Task: estimate the PBEsol+U result for a sheet of zirconium nitride iodide (ZrNI).
Answer: conduction band minimum below the vacuum level 4.01 eV

Task: estimate the HSE result for a sheet of NbSe$_{2}$Cl$_{2}$ (+2% in-plane uniaxial strain perpendicular to the shortest lattice vector, other dimensions fixed).
Answer: conduction band minimum below the vacuum level 3.79 eV

Task: estimate the GGA-PBEsol result for a sheet of bismuth(III) oxyiodide (BiOI).
Answer: conduction band minimum below the vacuum level 4.74 eV

Task: estimate the r²SCAN result for a sheet of Sn2SeTe (-1.2% biaxial strain in its plane).
Answer: conduction band minimum below the vacuum level 3.47 eV

Task: estimate the GGA-PBEsol result for a sheet of BiSb$_{3}$SeTe$_{5}$ (uniaxial strain ε$_{yy}$ = +2%, y in-plane and ⊥ shortest lattice vector) (remark: doubtful).
Answer: conduction band minimum below the vacuum level 4.45 eV

Task: estimate the PBEsol+U result for a sheet of zinc(II) chloride (ZnCl$_{2}$) (+0.75% in-plane biaxial strain).
Answer: conduction band minimum below the vacuum level 2.88 eV

Task: estimate the GGA-PBEsol result for a sheet of SnGeS4.
Answer: conduction band minimum below the vacuum level 5.54 eV

Task: estimate the LDA result for a sheet of As$_{5}$P (+0.75% in-plane biaxial strain) (remark: doubtful).
Answer: conduction band minimum below the vacuum level 4.06 eV

Q: What does LDA give for a sheet of BiSbTe$_{3}$?
A: The conduction band minimum below the vacuum level is 4.55 eV.

Task: estimate the TPSS result for a sheet of diantimony trisulfide (Sb$_{2}$S$_{3}$) (uniaxial strain ε$_{xx}$ = +0.8%, x ∥ shortest lattice vector).
Answer: conduction band minimum below the vacuum level 4.14 eV

Q: What does r²SCAN+rVV10 give for a sheet of WSSe (remark: doubtful)?
A: The conduction band minimum below the vacuum level is 4.16 eV.

Task: estimate the r²SCAN result for a sheet of Al$_{2}$SeS (lattice parameters set to Ga$_{2}$SeS values).
Answer: conduction band minimum below the vacuum level 3.87 eV

Q: What does HSE give for a sheet of CeNI?
A: The conduction band minimum below the vacuum level is 4.20 eV.

Task: estimate the LDA result for a sheet of HfSSe (on the lattice of TaSSe).
Answer: conduction band minimum below the vacuum level 5.83 eV

Task: estimate the HSE06@PBE result for a sheet of Zr3TeSeS4.
Answer: conduction band minimum below the vacuum level 4.66 eV

Task: estimate the HSE06@PBE result for a sheet of HfSn$_{2}$S$_{6}$.
Answer: conduction band minimum below the vacuum level 5.30 eV